First-principles data

- SrPdSnGe₂ (I4mm, No. 107): r2SCAN V/N 22.7 Å^3/atom
- Rb₂AcPuS₄ (P2/m, No. 10): r²SCAN+rVV10 E_above_hull 14 meV atom⁻¹, cohesive energy per atom 4.74 eV per atom, density 5.24 g/cm3, energy of formation including the spin-orbit interaction -2.043 eV per atom
- CaMgRu₂Ge₂ (P4mm, No. 99): r2SCAN calculated VBM–CBM gap 0.00 eV
- Y2ZnGa3 (Fmmm): r2SCAN optical dielectric constant (real part, 633 nm) 0.20, imaginary part of the dielectric constant at a wavelength of 633 nm 13
- CaFeN3 (Cmcm): r2SCAN net magnetization 0.00 Bohr magnetons per atom
- Ag₂Zn₄Al₅ (Pbam, No. 55): r2SCAN distance between the nearest silver and zinc atoms 2.63 Å, Zn–Zn nearest-neighbor distance 2.68 Å, distance between the nearest zinc and aluminum atoms 2.69 Å, distance between the nearest silver and aluminum atoms 2.74 Å
- Pt₂CdGe (Pmmn, No. 59): r2SCAN distance between the nearest platinum and germanium atoms 2.49 Å, distance between the nearest platinum and cadmium atoms 2.82 Å
- Cs₂NaCeBr₆ (Fm3̄m, No. 225): r²SCAN+U ΔEf -2.12 eV per atom
- Sc₄Rh₂PtGa (R3̄m, No. 166): r2SCAN resistivity × MFP, worst axis 12.9 ×10⁻¹⁶ Ω m²
- ZrTiAl₂ (P4/mmm, No. 123): r2SCAN interband contribution to ε2 at 0.5 eV 49, interband contribution to ε2 at 0.75 eV 41, interband contribution to ε2 at 1 eV 24, interband contribution to ε2 at 1.25 eV 20, interband contribution to ε2 at 1.5 eV 18, interband contribution to ε2 at 2 eV 16
- CoCrSe₃ (Cmc2₁, No. 36): r2SCAN Drude plasma frequency 2.09 eV, square root of the mean-square Fermi velocity 2.84 ×10⁵ m/s, resistivity–mean free path product (ρλ) 34.4 ×10⁻¹⁶ Ω m², minimum plasma frequency 1.57 eV, ħω_p (max) 2.48 eV, electrical resistivity times electron mean free path (ρ·λ) for transport along the best axis 24.4 ×10⁻¹⁶ Ω m²
- La2Fe2Si2B (C2/m): r2SCAN distance between the nearest iron and boron atoms 1.90 Å, distance between the nearest iron and silicon atoms 2.30 Å, distance between the nearest lanthanum and boron atoms 2.79 Å